Computed values

Crystal, Space group, Method, Bulk modulus [GPa]
orthorhombic CoNiAl6, Pmc21, r2SCAN meta-GGA, 129
orthorhombic Cs2ZrSe3, Cmcm, r2SCAN meta-GGA, 21
orthorhombic ZrNbW, Imma, DFT (PBE), 174
hexagonal LaZn5, P6/mmm, DFT (PBE), 71
orthorhombic GdCoO3, Pnma, r2SCAN meta-GGA, 197
rhombohedral Zr2Al2C3, R-3m, r2SCAN meta-GGA, 194
cubic GdAu2Cd, Fm-3m, r2SCAN meta-GGA, 95
Be3SiB2, I-42d, r2SCAN meta-GGA, 163